Simulation summary

Ba3SbO6 (space group P2_1/c); DFT-r2SCAN; shear modulus μ: 29.0 GPa; E-modulus: 78.7 GPa; Poisson coefficient: 0.36; D_calc: 5.97 g/cc; bulk modulus B: 91.6 GPa; Ranganathan–Ostoja-Starzewski anisotropy index: 1.5
ErCuSn (space group P6_3/mmc); DFT-r2SCAN; shear modulus μ: 50.1 GPa; E-modulus: 125 GPa; Poisson coefficient: 0.25; D_calc: 9.17 g/cc; bulk modulus B: 78.7 GPa; Ranganathan–Ostoja-Starzewski anisotropy index: 0.46
YMgGaS4 (space group Imma); DFT-r2SCAN; shear modulus μ: 35.7 GPa; E-modulus: 92.6 GPa; Poisson coefficient: 0.30; D_calc: 3.41 g/cc; bulk modulus B: 76.6 GPa; Ranganathan–Ostoja-Starzewski anisotropy index: 0.20
CaZnSi2N4 (space group I-4); DFT-r2SCAN; shear modulus μ: 81.4 GPa; E-modulus: 210 GPa; Poisson coefficient: 0.29; D_calc: 4.03 g/cc; bulk modulus B: 159 GPa; Ranganathan–Ostoja-Starzewski anisotropy index: 2.6
SrMg3Cu2 (space group P6/mmm); DFT-r2SCAN; shear modulus μ: 20.9 GPa; E-modulus: 54.5 GPa; Poisson coefficient: 0.30; D_calc: 3.64 g/cc; bulk modulus B: 45.6 GPa; Ranganathan–Ostoja-Starzewski anisotropy index: 0.37
hexagonal diamond silicon; DFT-r2SCAN; shear modulus μ: 67.7 GPa; E-modulus: 165 GPa; Poisson coefficient: 0.22; D_calc: 2.31 g/cc; bulk modulus B: 96.8 GPa; Ranganathan–Ostoja-Starzewski anisotropy index: 0.23; vs lab value: Si (Fd-3m): shear modulus 66.2 GPa, Young's modulus 160 GPa (298 K), Poisson's ratio 0.23 (polycrystal); Si (cubic, Fd-3m): bulk modulus 100 GPa; Si (α): density 2.33 g/cm³ (298 K)
Ti4TaIr (space group C2/m); DFT-r2SCAN; shear modulus μ: 66.7 GPa; E-modulus: 176 GPa; Poisson coefficient: 0.32; D_calc: 9.59 g/cc; bulk modulus B: 163 GPa; Ranganathan–Ostoja-Starzewski anisotropy index: 0.11
Sr2Mg4Au3In (space group P-4m2); DFT-r2SCAN; shear modulus μ: 11.0 GPa; E-modulus: 30.8 GPa; Poisson coefficient: 0.40; D_calc: 6.61 g/cc; bulk modulus B: 49.3 GPa; Ranganathan–Ostoja-Starzewski anisotropy index: 0.35